Simulation summary

According to r²SCAN, the (10-10) surface of La3Rh2NiSn3 (space group P-62m) (12.9 Å film) has a surface energy γ of 1.1 J/m².

At the PBEsol level, CuAlSeTe (space group Cc, no. 9) shows an effective mass of electrons of 0.10 m_0.